hybrid DFT (HSE06) gives Ag2GeSeS2 in Cmc21 a calculated band gap of 1.46 eV.